First-principles data

According to WC, WCu3Al2 (P6_3/mmc) has a density of electronic states g(E) within roughly 0.4 eV on either side of the Fermi level of 0.462 states/eV per atom.